Calculated properties

| compound | system | method | remark | forward activation barrier from the adsorbed reactant [eV] |
|---|---|---|---|---|
| reaction Ru(C6H6)(chd)* → Ru(cyclo[CCHCHCHCHCH])(chd)* + H* on Ru(10-15) precovered with 5.9 CO per nm² | 1.69 nm² cell, chd: 1,3-cyclohexadiene | r2SCAN+rVV10//rev-vdW-DF2 | the same calculation in rev-vdW-DF2 missed its lab check on clean surfaces' barriers; an adsorbate's ring lies on the surface, and has nearly left its metal | 0.67 |
| reaction Rh(EtCp)(chd)* → Rh(EtCp)* + chd* on Rh(211) precovered with 1.1 (EtCp) per nm² | 1.78 nm² cell, chd: 1,3-cyclohexadiene | rev-vdW-DF2 | this method missed its lab check on clean surfaces' barriers; an adsorbate's ring lies on the surface, and has nearly left its metal; DFT didn't follow the whole path | 0.26 |